Crystal & Space group & Theory & Heat of formation [eV per atom] \\
\hline
KInSi & #187 & DFT (PBEsol) & 0.0 \\